First-principles data

| Crystal | System | Method | Remark | CTL (+1/-1) referenced to the VBM of single-layer WSe<sub>2</sub> [eV] |
|---|---|---|---|---|
| near-interfacial H_i defect in the a-Al<sub>2</sub>O<sub>3</sub>/single-layer WSe<sub>2</sub> heterostructure | 0.4 Å into the monolayer WSe2 from interface 2, bonded to 1 O at charge +1, bonded to 1 Al at charge -1 | r²SCAN+rVV10 | one site in one model; includes a wider rearrangement of the stack; not converged with the cell's size; its depth differs with its charge; the same calculation in HSE06 missed its lab check | 1.23 |